Simulation summary

[PBEsol on HSE06 geometries] monoclinic HfO2 [P21/c], vanadium (V, which isn't a vacancy) on Hf's site, charge -1, spin 1, about C1 symmetry, nucleus: O with 2 Hf at 2.02 to 2.08 Å and 1 V at 2.05 Å, 2.05 Å from the atom with the most spin: isotropic ¹⁷O hyperfine coupling a = 4.46 MHz, axial ¹⁷O hyperfine coupling b (A∥ = a + 2b) = -1.53 MHz, quadrupole coupling eQVzz/h of ¹⁷O = -1.99 MHz, net spin on the atom (in its Voronoi cell) = 0.033 electrons
[r2SCAN on HSE06 geometries] α-Al2O3, Zr–Si defect pair (Zr_Al–Si_Al), charge -1, spin 1/2, about C1 symmetry, nucleus: O with 2 Al at 1.71 to 1.75 Å and 1 Zr at 2.11 Å, 2.11 Å from the atom with the most spin (remark: this charge is never the stable one; in a test radical the isotropic part was over 25% off the all-electron value): isotropic ¹⁷O hyperfine coupling a = -12.1 MHz, axial ¹⁷O hyperfine coupling b (A∥ = a + 2b) = -7.25 MHz